Simulation summary

Task: estimate the PBEsol result for layered LiNbO2 (+1% biaxial strain in the (11-20) plane).
Answer: E(ε) − E(0) 1.764 meV/atom and average in-plane normal stress (+ tensile, − compressive) 3.473 GPa